Simulation summary

Crystal  System  Functional  Remark  Result
otherwise H-passivated Si(001)-2×1 surface  reaction SiH2* → Si* + H2(g) (elimination from an adsorbed fragment; the group's H leaves with one of its own H atoms) bridging the two atoms of one dimer (Si and Si), cell cross-section 2.36 nm² parallel to the surface  transition-state theory on r2SCAN+rVV10  not checked against measurements; a higher saddle may lie on the way  lg(k/s⁻¹) at 400 °C 0.4; lg(k/s⁻¹) at 600 °C 3.6; lg(k/s⁻¹) at 800 °C 5.6; lg(k/s⁻¹) at 1000 °C 7.0
α-cristobalite SiO2(101) with 4.9 single silanols per nm²  reaction O-Mo(NtBu)2(NMe2)* → O-MoH(NtBu)2* + MeN=CH2 (β-hydride elimination; following O-H* + Mo(NtBu)2(NMe2)2 → O-Mo(NtBu)2(NMe2)* + HNMe2; the grafted Mo is bonded to one O of the surface), 1.63 nm² cell  transition-state theory on ωB97M-V//r2SCAN+rVV10  not checked against measurements; the products lie above the transition state  lg(k/s⁻¹) at 100 °C -14.9; lg(k/s⁻¹) at 200 °C -9.1; lg(k/s⁻¹) at 300 °C -5.3; lg(k/s⁻¹) at 400 °C -2.6
2×1-reconstructed Si(001) with rebonded SB steps, otherwise H-terminated  reaction CH3* + H* → CH4(g) (recombinative desorption) at the two atoms of the upper terrace's last dimer (Ge-CH3 and Ge-H), cell cross-section 4.73 nm² parallel to the surface  transition-state theory on HSE06-D3(BJ)//r2SCAN+rVV10 with a ωB97M-V cluster correction  r2SCAN+rVV10 missed its lab check on barriers  lg(k/s⁻¹) at 400 °C -6.3; lg(k/s⁻¹) at 600 °C -1.8; lg(k/s⁻¹) at 800 °C 1.1; lg(k/s⁻¹) at 1000 °C 3.1
clean Si(001)-(2×1) under +1.5% biaxial strain  reaction C (second layer) + Si (top layer) → C (top layer) + Si (second layer) (direct exchange between the top two layers; the two bonded atoms swap places directly, with no adatom or vacancy to help), cell cross-section 2.44 nm² parallel to the surface  transition-state theory on rev-vdW-DF2//r2SCAN+rVV10  not checked against measurements  common logarithm of the rate constant in s⁻¹ for going from an intermediate over the barrier at 400 °C 1.7; common logarithm of the rate constant in s⁻¹ for going from an intermediate over the barrier at 600 °C 4.4; common logarithm of the rate constant in s⁻¹ for going from an intermediate over the barrier at 800 °C 6.1; common logarithm of the rate constant in s⁻¹ for going from an intermediate over the barrier at 1000 °C 7.2
bare Ge(100) surface with buckled (asymmetric) dimers ordered p(2×2)  reaction MoO2Cl* → MoO2* + Cl* (further dissociation; following MoO2Cl2 → MoO2Cl* + Cl*; the grafted Mo is bonded to three Ge of the surface), cell cross-section 1.28 nm² parallel to the surface  transition-state theory on HSE06-D3(BJ)//r2SCAN+rVV10  not checked against measurements; a lower path may exist  lg(k/s⁻¹) at 100 °C -3.6; lg(k/s⁻¹) at 200 °C -0.3; lg(k/s⁻¹) at 300 °C 1.9; lg(k/s⁻¹) at 400 °C 3.4
amorphous InGaZnO4 with 6.9 OH/nm²  reaction O-SnMe3* + H2O → O-SnMe2(OH)* + CH4 (co-reactant's ligand exchange; following O-H* + SnMe4 → O-SnMe3* + CH4; the grafted Sn is bonded to one O of the surface), cell cross-section 1.16 nm² parallel to the surface  transition-state theory on ωB97M-V//r2SCAN+rVV10  r2SCAN+rVV10 missed its lab check on barriers; a lower path may exist; one patch of a glass that a learned potential made  log10 of the rate constant in s⁻¹ from the adsorbed state at 300 °C -2.7; log10 of the rate constant in s⁻¹ from the adsorbed state at 400 °C -0.4
hydroxylated α-Al2O3(0001) with 15.3 bridging OH/nm²  reaction O-H* + HfCl4 → O-HfCl3* + HCl (first ligand exchange), cell cross-section 1.37 nm² parallel to the surface  transition-state theory on rev-vdW-DF2//r2SCAN+rVV10  r2SCAN+rVV10 missed its lab check on barriers  log10 of the rate constant in s⁻¹ from the adsorbed state at 100 °C 1.3; log10 of the rate constant in s⁻¹ from the adsorbed state at 200 °C 3.8; log10 of the rate constant in s⁻¹ from the adsorbed state at 300 °C 5.5; log10 of the rate constant in s⁻¹ from the adsorbed state at 400 °C 6.6